Within HSE06, anti-CdI2-type Ti2O is found to have a cell volume per atom of 11.9 Å3/atom.

LuMo5 in P4/mmm was studied in PBEsol, where its cell volume per atom equals 16.5 Å3/atom.

Within HSE06, WAs2 in C2/m (+0.5% biaxial strain in the (001) plane) is found to have a cell volume per atom of 16.8 Å3/atom.

Within rVV10, AgTlSnCl5F in P1 is found to have a cell volume per atom of 26.4 Å3/atom.